Calculated properties

With r2SCAN on HSE06 geometries, we obtain for a beryllium–titanium defect pair (Be_{Al}–Ti_{Al}) in aluminum nitride (charge +1, spin 1/2, about Cs symmetry, nucleus: N with 3 Al at 1.89 Å, with the most spin) (remark: in a test radical the isotropic part was over 25% off the all-electron value) an a_iso(¹⁴N) of 42.8 MHz and a ¹⁴N anisotropic hyperfine constant b (A∥ = a + 2b) of 34.3 MHz.